Ge-doped m-Hf0.25Zr0.75O2 (P21/c), 3.12 cat% Ge (0 GPa, Zr24Hf7GeO64 quasirandom supercell, single configuration) was studied in r²SCAN+rVV10, where its ⟨Z*⟩ of Ge equals 4.48 e, its ⟨Z*⟩ of Zr equals 5.28 e, its ⟨Z*⟩ of Hf equals 5.19 e and its ⟨Z*⟩ of O equals -2.62 e.
Within r²SCAN+rVV10, Ge-doped t-Hf0.5Zr0.5O2 (P42/nmc, 6.25% Ge on cation sites) (epitaxially strained to the (001) plane of the polar phase at -1% biaxial strain, in its own lowest-energy orientation, single Hf15Zr15Ge2O64 SQS) is found to have a ⟨Z*⟩ of Ge of 3.95 e, a ⟨Z*⟩ of Hf of 5.28 e, a ⟨Z*⟩ of Zr of 5.37 e and a ⟨Z*⟩ of O of -2.62 e.
tetragonal (P42/nmc) Hf0.5Zr0.5O2 with Ge on 6.25% of the cation sites and Ti on 6.25% of the cation sites (stress-free, one quasi-random Hf14Zr14Ge2Ti2O64 cell) was studied in r²SCAN+rVV10 (remark: the cell is held, and may deform if free), where its ⟨Z*⟩ of Ge equals 3.96 e, its ⟨Z*⟩ of Hf equals 5.31 e, its ⟨Z*⟩ of Zr equals 5.39 e, its ⟨Z*⟩ of Ti equals 5.26 e and its ⟨Z*⟩ of O equals -2.63 e.
Within r²SCAN+rVV10, Ge-doped m-ZrO2 (P21/c), 6.25 cat% Ge (epitaxially strained to the (001) plane of the polar phase at +3% biaxial strain, in its own lowest-energy orientation, single Zr30Ge2O64 SQS) is found to have a ⟨Z*⟩ of Ge of 4.37 e, a ⟨Z*⟩ of Zr of 5.26 e and a ⟨Z*⟩ of O of -2.60 e.
polar orthorhombic (Pca21) ZrO2 with Ge on 3.12% of the cation sites and uncompensated vacancies on 1.56% of the O sites (stress-free, one quasi-random Zr31GeO63 cell) was studied in r²SCAN+rVV10, where its ⟨Z*⟩ of Ge equals 3.02 e, its ⟨Z*⟩ of Zr equals 5.38 e and its ⟨Z*⟩ of O equals -2.69 e.
Ge-doped t-ZrO2 (P42/nmc, 12.5% Ge on cation sites) (0 GPa, Zr28Ge4O64 quasirandom supercell, single configuration) was studied in r²SCAN+rVV10 (remark: the tetragonal cell is distorted, and is tetragonal only on average), where its ⟨Z*⟩ of Ge equals 4.20 e, its ⟨Z*⟩ of Zr equals 5.38 e and its ⟨Z*⟩ of O equals -2.62 e.
monoclinic (P21/c) ZrO2 with Ge on 6.25% of the cation sites (stress-free, one quasi-random Zr30Ge2O64 cell) was studied in r²SCAN+rVV10, where its ⟨Z*⟩ of Ge equals 4.47 e, its ⟨Z*⟩ of Zr equals 5.28 e and its ⟨Z*⟩ of O equals -2.62 e.